Calculated properties

| Formula | Space group | Case | Method | Remark | Result |
|---|---|---|---|---|---|
| In2CuGa3O6 | C2/m | +1.5% biaxial strain in the (001) plane | r²SCAN+SOC | - | N(E) within ~0.4 eV of EF 0.204 states/eV per atom |
| Cu3AsSeS3 | R3m | - | r2SCAN meta-GGA | - | N(E) within ~0.4 eV of EF 0.379 states/eV per atom; frequency of the highest optical mode at Γ in the computed cell 316.5 cm-1; Cu3AsS4–Cu3AsSe4 mixing energy (P-43m endmembers as reference) 5.544 meV/atom |
| CrAlGa3 | R-3m | - | HSE06 hybrid DFT | doubtful | N(E) within ~0.4 eV of EF 0.096 states/eV per atom |
| CoPtCu10 | C2/m | at 6 GPa | DFT-LDA | - | N(E) within ~0.4 eV of EF 0.589 states/eV per atom; degree of spin polarisation around EF -40.41 %; maximum local spin moment 1.094 μB |
| MgMn3AuSn | R3m | - | HSE06 hybrid DFT | not the ground state; doubtful | N(E) within ~0.4 eV of EF 0.565 states/eV per atom |
| Pb2GeSiSe8 | C2/m | - | SCAN+rVV10 | - | N(E) within ~0.4 eV of EF 0.293 states/eV per atom |
| WB | P21/m | - | HISS | - | N(E) within ~0.4 eV of EF 0.297 states/eV per atom |
| In6S2Se2Te5 | C2/m | on the lattice of Sb6S2Se2Te5 | DFT-LDA | - | N(E) within ~0.4 eV of EF 0.322 states/eV per atom |
| TaAu | P4/nmm | 2 + 2 superlattice | SCAN | - | N(E) within ~0.4 eV of EF 0.747 states/eV per atom |
| YZnNiGe2 | F222 | - | WC | - | N(E) within ~0.4 eV of EF 0.250 states/eV per atom |
| Ti6LiZn2Sn3 | C2/m | - | DFT (PBEsol) | - | N(E) within ~0.4 eV of EF 0.886 states/eV per atom; shear modulus (VRH average) 59.79 GPa; isotropic Young's modulus in the Voigt–Reuss–Hill (VRH) scheme 151.8 GPa; frequency of the highest optical mode at Γ in the computed cell 442.6 cm-1; Ti2ZnSn–Ti2LiSn mixing energy (P4/mmm endmembers as reference) -4.874 meV/atom; VRH Poisson's ratio 0.270 |
| YScTe | P4/nmm | - | TM | - | N(E) within ~0.4 eV of EF 0.833 states/eV per atom |